Simulation summary

Crystal & Space group & Method & Elastic constant C44 [GPa] & Poisson's ratio (Hill average) & Longitudinal speed of sound in a polycrystal [km/s] & Transverse speed of sound in a polycrystal [km/s] & Elastic Debye temperature [K] \\
\hline
Sc$_{3}$TiSn$_{2}$N$_{2}$ & P3m1, No. 156 & PET-OMat-S (machine-learned potential) & 77.69 & 0.220 & 6.138 & 3.677 & 476.4 \\